Calculated properties

triclinic aluminum tin tungsten oxide Al15Sn8WO32 in P1 by r²SCAN -> formation energy -2.6 eV atom⁻¹
tetragonal Fe-Ni compound Fe5Ni7 in P4/mmm by r²SCAN+rVV10 -> formation energy -0.1 eV atom⁻¹